{"formula": "ThCu₃", "sg": "Cmcm, orthorhombic", "case": "(010) surface plane", "xc": "DFT (r2SCAN)", "Ead of F using r²SCAN [eV]": -2.846}
{"formula": "magnesium orthovanadate", "sg": "Cmce, orthorhombic", "xc": "G₀W₀@r2SCAN", "calculated Eg^dir (G0W0+SOC) [eV]": 5.86, "smallest vertical gap minus band gap by single-shot GW including spin-orbit effects [eV]": 0.00}
{"formula": "Pb2CdTeO6", "sg": "C2/c", "xc": "hybrid DFT (HSE06)", "calculated minimum direct energy gap [eV]": 3.82, "calculated energy gap including spin-orbit interaction [eV]": 3.25, "D_calc [g/cm^3]": 8.80, "energy relative to competing phases [meV atom⁻¹]": 20, "measured": "Pb2CdTeO6 (monoclinic): density = 8.932 g/cm³ (calculated from X-ray cell)"}
{"formula": "VCoB₃", "sg": "Cmcm, orthorhombic", "xc": "r2SCAN+rVV10", "modulus of rigidity (G) [GPa]": 227, "Young's modulus of elasticity [GPa]": 547}
{"formula": "Li₂(BF₄)F", "sg": "C2/c, monoclinic", "case": "(22-1) surface plane", "xc": "DFT (r2SCAN)", "surface energy σ [J m-2]": 0.26}
{"formula": "monoclinic Nb₁₂WO₃₃", "xc": "DFT (r2SCAN)", "D_calc [g/cm^3]": 4.75, "energy relative to competing phases [meV atom⁻¹]": -4, "cohesive energy Ec [eV atom⁻¹]": 6.73}
{"formula": "ZrPdAs", "sg": "Pmmn, orthorhombic", "case": "(130) surface plane", "xc": "DFT (r2SCAN)", "surface energy σ [J m-2]": 1.52}
{"formula": "RbSc₃S₄", "sg": "P6₃/mmc, hexagonal", "xc": "r2SCAN+rVV10", "magnetization M [μ_B/atom]": 0.00}